First-principles data

SnTi₂O₆ [C222]
functional: rigid-ion Morse (force field)
isotropic shear modulus μ (Hill approximation): 12.92 GPa
isotropic Young's modulus in the Voigt–Reuss–Hill (VRH) scheme: 36.85 GPa
maximum zone-centre vibrational frequency of the computational cell: 947.1 cm^-1

PdTeSe [P2₁3]
functional: DFT-LDA
formation energy from the elements: -0.3 eV atom⁻¹

NiCo₂Ti₃Ge₃ [Amm2]
functional: SevenNet-0 (machine-learned potential)
volume: 14 Å3/atom

HfSiS [P4/nmm], (100) facet, 7.0 Å film
functional: DFT (PBEsol)
average nearest-neighbour interatomic distance: 2.502 Å
height difference between the highest and lowest nuclei in the film: 5.749 Å
smallest interatomic separation: 2.443 Å

Si₂CGe [P3m1]
functional: AM05
remark: doubtful: it includes the strain energy of another functional's geometry
formation energy from the elements: 0.3 eV atom⁻¹

WTi [Cmmm], (010) facet, 9.1 Å film
functional: DFT (PBE)
surface energy: 2.4 J/m²

BiAgK₂ [Cmcm], neutral Ag_Bi, 32-atom cell
functional: DFT (PBE)
average outward movement of the atoms coordinating the defect site: -0.085 Å
greatest distance moved by any host atom: 0.175 Å

Sn₃PbO₄ [P4mm], 2D sheet, 3 layers
functional: HSE06@PBE
remark: doubtful
valence band maximum below the vacuum level: 3.7 eV

ordered Ge₁.₅Si₁.₅N₄ [R3̄m]
functional: r2SCAN meta-GGA
volume: 9 Å3/atom

SiO2 [P6322], neutral O interstitial, 36-atom cell
functional: r2SCAN+D3(BJ)
total magnetization of the cell: 2 Bohr magnetons
largest local magnetic moment (spin contribution): 1.128 Bohr magnetons

ordered NaSbTe₀.₅Se₁.₅ [Pm]
functional: DFT (PBEsol)
formation energy from the elements: -0.6 eV atom⁻¹

AlGaInN₃ [P3m1], neutral V_N (next to 3 Al and 1 In), 36-atom cell
functional: DFT (PBE)
remark: doubtful: the moment doesn't fit the electron count, so bands are partly filled on this k-mesh
total magnetization of the cell: 0.520 Bohr magnetons
largest local magnetic moment (spin contribution): 0.027 Bohr magnetons

NiPd [R3̄m], In_Pd, 6.25% In
functional: DFT-LDA
near-Fermi-level density of states (DOS, window half-width ≈ 0.4 eV): 1.465 states/eV per atom
spin polarization ratio near the Fermi energy: -54.89 %
largest local magnetic moment (spin contribution): 0.746 Bohr magnetons

MnLiO₂ [Fddd], neutral Hᵢ, 32-atom cell
functional: DFT (PBEsol)
total magnetization of the cell: 1 Bohr magnetons
largest local magnetic moment (spin contribution): 4.143 Bohr magnetons

HfZrO4 [I41/a], (110) surface, 5.4 Å film
functional: HSE06@PBE
valence band maximum below the vacuum level: 6.7 eV

AlZrB₄ [Pmmm], neutral Al_Zr, 24-atom cell, from the pure elements
functional: SevenNet-0 (machine-learned potential)
E_form: 2.8 eV